* monoclinic HfO₂(1̄11) with hydroxyl coverages of 2.3 OH/nm² (terminal) and 2.3 OH/nm² (bridging), reaction O-Ta(NMe2)4* + H2O → O-Ta(NMe2)3(OH)* + HNMe2 (co-reactant's ligand exchange; following O-H* + Ta(NMe2)5 → O-Ta(NMe2)4* + HNMe2; the grafted Ta is bonded to one O and one OH of the surface), 1.31 nm² supercell: RPBE//r2SCAN+rVV10 (remark: not checked against measurements) adsorption energy before reaction (negative if bound) -0.30 eV, reaction energy (from the separated reactants to the separated products) -2.20 eV, reaction energy (from the separated reactants to the separated products, at the best site found) -1.79 eV, reaction energy (from the separated reactants to the adsorbed products, before desorption) 0.69 eV
* surface-fluorinated wurtzite ZnO(101̄0), θ(F) = 11.9 nm⁻², ligand transfer F* + SiF2Cl2 → Cl* + SiF3Cl, which hands Cl to a top Zn atom (originally bonded to 4 F and 1 O), 1.34 nm² supercell: r2SCAN+rVV10 (remark: not checked against measurements; the surface is metastable, as it has a lower form) adsorption energy before reaction (negative if bound) -0.49 eV, reaction energy (from the separated reactants to the separated products) -1.10 eV, reaction energy (from the separated reactants to the adsorbed products, before desorption) -1.55 eV, desorption energy of the gaseous product 0.45 eV
* clean (110) face of GaAs, reaction Ga(CH3)3(g) → Ga(CH3)2* + CH3* (dissociative adsorption; Ga(CH3)2 goes to the N atom and CH3 to the Ga atom) at two bonded surface atoms (bare Ga and bare N), 1.35 nm² supercell: RPBE//r2SCAN+rVV10 (remark: not checked against measurements; the adsorbed state is at another site) adsorption energy before reaction (negative if bound) 0.18 eV
* LiF(100) surface, ligand transfer F* + SiI(CH3)3 → I* + SiF(CH3)3, which hands I to a top Li atom (originally bonded to 5 F), 1.18 nm² supercell: RPBE//r2SCAN+rVV10 (remark: not checked against measurements) adsorption energy before reaction (negative if bound) 0.30 eV, reaction energy (from the separated reactants to the adsorbed products, before desorption) 0.95 eV, reaction energy (from the separated reactants to the separated products, in the surface's lowest form found) 0.17 eV
* amorphous SiO₂ surface with an OH density of 4.1 nm⁻², reaction O-Si(OMe)3* + H2O → O-Si(OH)(OMe)2* + MeOH (co-reactant's ligand exchange; following O-H* + Si(OMe)4 → O-Si(OMe)3* + MeOH; the grafted Si is bonded to one O of the surface), 1.45 nm² supercell: ωB97M-V//r2SCAN+rVV10 with a CCSD(T) cluster correction (remark: not checked against measurements; one patch of a glass that a learned potential made) adsorption energy before reaction (negative if bound) -0.43 eV, reaction energy (from the separated reactants to the separated products) 0.29 eV, reaction energy (from the separated reactants to the adsorbed products, before desorption) -0.04 eV, desorption energy of the gaseous product 0.34 eV
* Si(100)-(2×1):H, one H per surface dimer atom, reaction Si-H* + Mn(EtCp)2 → Si-Mn(EtCp)* + EtCpH (ligand exchange on a hydrogen-ended surface), 1.18 nm² supercell: RPBE//r2SCAN+rVV10 (remark: not checked against measurements; the gas's spin state is unsure) adsorption energy before reaction (negative if bound) -0.38 eV, reaction energy (from the separated reactants to the separated products) 0.12 eV
* Ge(111), with one H on each top Ge atom, reaction Ge-H* + WF6 → Ge-WF5* + HF (ligand exchange on a hydrogen-ended surface), 1.25 nm² cell: RPBE//r2SCAN+rVV10 (remark: not checked against measurements) adsorption energy before reaction (negative if bound) 0.08 eV, reaction energy (from the separated reactants to the separated products) 1.42 eV, reaction energy (from the separated reactants to the adsorbed products, before desorption) 1.68 eV, desorption energy of the gaseous product -0.27 eV
* amorphous Si2N2O with 1.7 NH2, 3.4 OH and 3.4 NH per nm², etch step (*N)(*O)2SiF + H2O(g) → (*O)2SiF(OH) + *NH (H2O breaking the Si-N back bond), at the Si that starts bonded to F at 1.59, O at 1.62, O at 1.62 and N at 1.70 Å, whose 1.70 Å bond breaks, 1.18 nm² cell: rev-vdW-DF2//r2SCAN+rVV10 (remark: not checked against measurements; one patch of a glass that a learned potential made; one site of one small amorphous model; the surface is metastable, as it has a lower form) adsorption energy before reaction (negative if bound) -0.80 eV
* hydroxylated cubic bixbyite In₂O₃(111) with 3.4 bridging OH groups per nm², reaction O-H* + SiH2(NEt2)2 → O-SiH2(NEt2)* + HNEt2 (first ligand exchange), 1.78 nm² supercell: HSE06-D3(BJ)//r2SCAN+rVV10 (remark: not checked against measurements; a more strongly bound state lies off this path) adsorption energy before reaction (negative if bound) -1.44 eV
* bare hexagonal La2O3(0001), etch step CH2F2(g) → CH2F (on 1 La and 1 O) + F (on 3 La), with the surface's La-O formed (CH2F2 breaking its C-F bond), 1.20 nm² cell: r2SCAN+rVV10 (remark: not checked against measurements) adsorption energy before reaction (negative if bound) -0.44 eV, reaction energy (from the separated reactants to the product) -1.96 eV
* otherwise clean InN(11-20), reaction H2O(g) + H* → OH* + H2(g) (exchange with a surface group; the molecule's H atom bonds to the surface group's H atom, and the rest of the molecule stays on the surface) at a surface In atom, 1.40 nm² cell: RPBE//r2SCAN+rVV10 (remark: not checked against measurements) adsorption energy before reaction (negative if bound) -0.92 eV, reaction energy (from the separated reactants to the separated products) 0.31 eV, reaction energy (from the separated reactants to the adsorbed products, before desorption) 0.39 eV, desorption energy of the gaseous product -0.08 eV
* 4H-polytype SiC, (0001) surface with bilayer steps, remaining dangling bonds terminated by H, reaction B(CH3)3(g) → B(CH3)2* + CH3* (dissociative adsorption; B(CH3)2 goes to the C atom and CH3 to the Si atom) at an atom of a step's edge and the lower terrace's nearest (bare C and bare Si), 2.62 nm² supercell: HSE06-D3(BJ)//r2SCAN+rVV10 (remark: not checked against measurements) adsorption energy before reaction (negative if bound) -0.44 eV, reaction energy (from the separated reactants to the product) -3.08 eV
* clean anatase TiO₂ (001) slab, etch step CF4(g) → CF3 (on 1 O and 1 Ti) + F (on 1 Ti), with the surface's Ti-O parted (CF4 breaking its C-F bond), 1.28 nm² supercell: ωB97M-V//r2SCAN+rVV10 (remark: not checked against measurements; the surface is metastable, as it has a lower form) adsorption energy before reaction (negative if bound) -0.25 eV, reaction energy (from the separated reactants to the product) -2.62 eV
* Si0.5Ge0.5(100)-(2×1), with one H on each dimer atom, reaction Si-H* + ZrCp(NMe2)3 → Si-Zr(C5H5)(NMe2)2* + HNMe2 (ligand exchange on a hydrogen-ended surface), 1.22 nm² cell: rev-vdW-DF2//r2SCAN+rVV10 (remark: not checked against measurements; one random arrangement of the alloy) adsorption energy before reaction (negative if bound) -0.62 eV, reaction energy (from the separated reactants to the separated products) -0.25 eV, reaction energy (from the separated reactants to the adsorbed products, before desorption) -0.62 eV, desorption energy of the gaseous product 0.37 eV
* β-Si3N4(0001) with 6.0 F and 6.0 NH per nm², etch step (*N)2SiF2 + H2O(g) → (*N)SiF2(OH) + *NH (H2O breaking the Si-N back bond; once the site has reacted with 1 HF; the site also has a dative bond to *NH2), 1.50 nm² cell: r2SCAN+rVV10 (remark: not checked against measurements) adsorption energy before reaction (negative if bound) -0.43 eV
* (0001) surface of α-Al₂O₃, hydroxylated with 15.3 bridging OH per nm², reaction O-TaCl4* + H2O → O-TaCl3(OH)* + HCl (co-reactant's ligand exchange; following O-H* + TaCl5 → O-TaCl4* + HCl; the grafted Ta is bonded to one O and two OH of the surface), cell area 1.37 nm²: HSE06-D3(BJ)//r2SCAN+rVV10 (remark: not checked against measurements) adsorption energy before reaction (negative if bound) -0.71 eV, reaction energy (from the separated reactants to the separated products) 0.21 eV, reaction energy (from the separated reactants to the separated products, at the best site found) 0.12 eV
* Ag(111) surface, no adsorbates or surface termination groups, reaction H2O → OH* + H* (dissociative adsorption), 1.15 nm² supercell: RPBE//r2SCAN+rVV10 (remark: not checked against measurements) adsorption energy before reaction (negative if bound) 0.05 eV, reaction energy (from the separated reactants to the product) 1.65 eV, reaction energy (from the separated reactants to the product, at the best site found) 1.27 eV
* (110) face of rutile SnO₂ without adsorbates, ligand transfer O* + NbF5 → O-NbF4* + F*, which hands F to a top Sn atom (originally bonded to 5 O), 1.29 nm² supercell: ωB97M-V//r2SCAN+rVV10 (remark: not checked against measurements; sensitive to the slab's thickness) adsorption energy before reaction (negative if bound) -2.63 eV
* clean (2×2)-reconstructed InAs(111)B surface, reaction HCl(g) → Cl* + H* (dissociative adsorption) at two atoms of one trimer (bare As and bare As), 1.92 nm² supercell: RPBE//r2SCAN+rVV10 (remark: not checked against measurements) adsorption energy before reaction (negative if bound) 0.00 eV, reaction energy (from the separated reactants to the product) 1.14 eV, reaction energy (from the separated reactants to the product, at the best site found) 1.13 eV
* uncovered AlN (101̄0) crystal face, etch step CH2F2(g) → CH2 (on 1 N) + 2 F (each on 1 Al), with the surface's Al-N formed, and Al-N parted (CH2F2 breaking its C-F bond), cell area 0.93 nm²: HSE06-D3(BJ)//r2SCAN+rVV10 (remark: not checked against measurements; crowded by its periodic images) adsorption energy before reaction (negative if bound) -0.87 eV, reaction energy (from the separated reactants to the product) -5.48 eV